First-principles data

compound; space group; expt.; method; result
LiNbI6; C2/m; -; r²SCAN+rVV10; "effective mass of holes at 18° to the ab-plane normal 0.39 m₀; effective mass of holes at 18° to the a-axis 0.76 m₀; hole effective mass along b 17 m₀"
triclinic C12H10N2O3; P-1, triclinic; -; r²SCAN+rVV10; "mh* at 10° from [1−10] 3.9 m₀; mh* at 11° from [11−1] 12 m₀; mh* at 19° from [111] 47 m₀"
monoclinic ordered Ba0.5Sr0.5O2; C2/m, monoclinic; -; DFT-r2SCAN; "hole effective mass along a 1.3 m₀; hole effective mass along b 5.7 m₀; hole mass parallel to the c-axis 33 m₀"
tetragonal SnInCsBr4; I4mm, tetragonal; -; r²SCAN+rVV10; m* of holes parallel to the (001) plane 0.12 m₀
hexagonal RuMg2NaH7; P6_3/mmc, hexagonal; -; DFT-r2SCAN; "m* of holes parallel to the (001) plane 15 m₀; hole mass parallel to the c-axis 29 m₀"
triclinic C2H8N4O6Zn; P-1, triclinic; -; r²SCAN+rVV10; "effective mass of holes at 17° to the ab-plane normal 6.8 m₀; mh* at 5° from [110] 16 m₀"
cinnabar-type HgTe; -; HgTe (F-43m): hole mass 0.5 m_e (density-of-states); r²SCAN+rVV10; "m* of holes parallel to the (001) plane 0.59 m₀; hole mass parallel to the c-axis 1.4 m₀"
Rb4Ge3B6O17; Cc; -; DFT-r2SCAN; hole eff. mass (4° from bc-plane normal) 50 m₀